Computed values

Q: What does r²SCAN+rVV10 give for NiSc7I12 (#148)?
A: The mean Bader basin volume (Ni) is 29.9 Å³, the mean Bader basin volume (Sc) is 12.4 Å³ and the mean Bader basin volume (I) is 43.6 Å³.